Simulation summary

At the GGA-PBE level, BaCu$_2$Ga [R-3m, rhombohedral] shows a lattice constant a of 4.332 Å and a lattice constant c of 17.07 Å. According to GGA-PBE, Ag2Na2OTe [Cmm2] has a lattice constant a of 8.159 Å, a lattice constant b of 8.353 Å, a lattice constant c of 5.094 Å, a density of 3.877 g/cm³, a mean distance to the nearest neighbour of 2.208 Å and a shortest distance between two atoms of 2.068 Å. According to GGA-PBEsol, Ge incorporated on the N sublattice (GeN) (next to 3 Ga and 1 In) in InGa$_3$Al$_2$N$_6$ [P3m1, trigonal] (1 in 18) has a lattice constant a of 3.236 Å, a lattice constant c of 16.14 Å, a mean distance from the doped site to its 4 nearest neighbours of 2.353 Å and a change in volume per atom of 4.148 %. At the GGA-PBE level, Sc$_2$VN$_3$ [P-3m1, trigonal] shows a lattice constant a of 3.082 Å, a lattice constant c of 7.556 Å, a density of 4.884 g/cm³, a mean distance to the nearest neighbour of 2.164 Å and a shortest distance between two atoms of 2.114 Å.